r²SCAN+SOC gives Au2 Li1 Zn4 (space group R-3m, No. 166) an average volume per atom of 16 A^3/atom.
r2SCAN meta-GGA gives Al1 C2 Hf2 Zr3 (space group P3m1, No. 156) (cell parameters taken from Zr3Ta2AlC2) an average nearest-neighbor distance of 2.447 angstrom and a ⟨dNN⟩ (Hf site, 3-fold coordination) of 2.241 angstrom.
MACE-MPA-0 (machine-learned potential) gives La10MgCd (space group I4/mmm) a C44 of 27.17 GPa, a VRH Poisson's ratio of 0.227, a polycrystalline longitudinal elastic wave velocity vl of 2.935 km s⁻¹, a polycrystalline transverse sound velocity of 1.744 km s⁻¹ and a Debye characteristic temperature from elastic data of 176.4 K.
DFT (PBEsol) gives Al2 Co3 Ge2 (space group Immm, No. 71) (cell parameters taken from Co3Ga2Ge2) (remark: without LO-TO splitting) a highest-frequency Γ mode without LO–TO splitting of 378 cm^-1.